Simulation summary

Task: estimate the rev-vdW-DF2 result for the reaction SiO* → O* + Si* on Mo(110) precovered with 10.7 O per nm² (1.12 nm² cell) (remark: not checked against measurements; the layer has a lower arrangement that the search missed).
Answer: ΔEr (each adsorbed species calculated separately) -0.34 eV

Q: What does optB88-vdW//rev-vdW-DF2 give for the reaction Ru(dmbd)(CO)2* → Ru(CO)2* + dmbd* on Ru/Si-terminated CsCl-type RuSi(110) (dmbd: 2,3-dimethylbutadiene) (remark: this method puts whole depositions too far uphill)?
A: The ΔEr (each adsorbed species calculated separately) is 0.14 eV.

Q: What does RPBE//rev-vdW-DF2 give for Al(acac)Cl2* → AlCl2* + acac* on the Al/Rh-terminated RhAl(110) surface (acac: acetylacetonate) (remark: this method puts whole depositions too far uphill)?
A: The ΔEr (each adsorbed species calculated separately) is 0.33 eV.

Q: What does optB88-vdW//r2SCAN+rVV10 give for the reaction Hhfac → hfac* + H* (by O-H scission, with the H going to the surface's N; Hhfac = hexafluoroacetylacetone (enol)) on bare TiN(100) (1.16 nm² cell) (remark: not checked against measurements)?
A: The energy of the adsorbed products relative to the separated reactants is -2.57 eV.

Q: What does optB88-vdW//r2SCAN+rVV10 give for the reaction Ru(PhEt)(Et-chd·H)* + H2 → RuH(PhEt)(Et-chd·H)* + H* (with that H on an atom that held the fragment) on methylated amorphous SiO2 (a model of SiOCH), with 2.8 Si-CH3 and 1.4 OH per nm², carrying the product of O-H* + Ru(PhEt)(Et-chd) → O-Ru(PhEt)(Et-chd·H)* (in-plane cell area 1.45 nm²) (remark: not checked against measurements; a product has no bond to the surface, and might desorb; one patch of a glass that a learned potential made; other bonds change too; the slab may have a lower form)?
A: The energy of the adsorbed products relative to the separated reactants is -0.52 eV.

Task: estimate the RPBE//rev-vdW-DF2 result for the reaction SiF2I* → SiF2* + I* on Si-terminated C54-TiSi2(111) (remark: not checked against measurements).
Answer: ΔEr (each adsorbed species calculated separately) -0.03 eV

Q: What does r2SCAN+rVV10//rev-vdW-DF2 give for H transfer to the surface, SiHOC(CH3)(CHC(CH3)(O))* → SiOC(CH3)(CHC(CH3)(O))* + H*, on Rh(211) (remark: not checked against measurements; a bond is so stretched that an adsorbate may be little more than its pieces; the slab's lower magnetic state isn't used)?
A: The ΔEr (each adsorbed species calculated separately) is -1.13 eV.

Q: What does rev-vdW-DF2//r2SCAN+rVV10 give for the etch step *CuCl + *Cl → CuCl2(g) (the Cu is an adatom, and takes Cl from the terrace) on Cu(111) with its terrace covered by 4.6 Cl per nm² (0.88 nm² slab cell) (remark: not checked against measurements; its electronic state is in doubt; the open-shell product is less sure)?
A: The reaction energy including product desorption is 2.65 eV and the desorption energy of the gaseous reaction product is 3.01 eV.

Q: What does rev-vdW-DF2 give for the reaction CH2CHCH* → CHCHCH* + H* on Si-terminated hexagonal MoSi2(10-11) (remark: not checked against measurements)?
A: The ΔEr (each adsorbed species calculated separately) is -0.55 eV.

Q: What does r2SCAN+rVV10//rev-vdW-DF2 give for the reaction CHCHCCHCHO* + O* → CCHCCHCHO* + OH* on Ru(0001) (remark: not checked against measurements)?
A: The ΔEr (each adsorbed species calculated separately) is 0.52 eV.

Task: estimate the rev-vdW-DF2 result for the reaction Ru(tmm)(CO)3* → Ru(tmm)(CO)2* + CO* on Al-terminated RuAl(100) (tmm: trimethylenemethane) (remark: this method puts whole depositions too far uphill; a bond is so stretched that an adsorbate may be little more than its pieces).
Answer: ΔEr (each adsorbed species calculated separately) -1.54 eV

Task: estimate the optB88-vdW//rev-vdW-DF2 result for the elementary step SiH3CH3* → SiH2CH3* + H* at the Co/Si-terminated (100) surface of CoSi (remark: not checked against measurements).
Answer: ΔEr (each adsorbed species calculated separately) -0.18 eV

Q: What does RPBE//rev-vdW-DF2 give for CH3CH2CH2CH2* → CH3CH2CH2CH* + H* on the Si-terminated NbSi2(10-12) surface (remark: not checked against measurements)?
A: The ΔEr (each adsorbed species calculated separately) is 0.37 eV.

Q: What does optB88-vdW//rev-vdW-DF2 give for the reaction Ta((CH3)3CN)(N(CH3)2)(NH)* → Ta((CH3)3CN)(NH)* + N(CH3)2* on N-terminated ε-TaN(10-11) (remark: this method puts whole depositions too far uphill)?
A: The ΔEr (each adsorbed species calculated separately) is 0.27 eV.

Q: What does rev-vdW-DF2//r2SCAN+rVV10 give for the reaction [CH2O]* + Mo(cht)(CO)3 → [CH2O]Mo(cht)(CO)2* + CO (Mo(cht)(CO)3 = tricarbonyl(cycloheptatriene)molybdenum) at a full inhibitor layer of trimethoxy(propyl)silane (bound by Si(nPr)(OMe)3 → SiC5H13O2* + CH2O* + ½ H2; 2.0 per nm²) on clean tungsten (110) surface (in-plane cell area 1.48 nm²) (remark: not checked against measurements)?
A: The energy of the adsorbed products relative to the separated reactants is 1.30 eV.

Task: estimate the RPBE//rev-vdW-DF2 result for the CH3NC(CH2)NCH3* → CH3NCCH2* + CH3N* step on the Si-terminated IrSi(011) surface, indexed with b < a < c (remark: not checked against measurements).
Answer: ΔEr (each adsorbed species calculated separately) 0.19 eV